- LaAuAl4Si2 in R-3m: DFT (r2SCAN) mean Bader charge (La) 1.45 e, mean Bader charge (Au) -3.94 e, mean Bader charge (Al) 1.85 e, mean Bader charge (Si) -2.45 e
- tetragonal YHf2Ga9 in #123: DFT (r2SCAN) mean Bader charge (Y) 1.47 e, mean Bader charge (Hf) 1.32 e, mean Bader charge (Ga) -0.46 e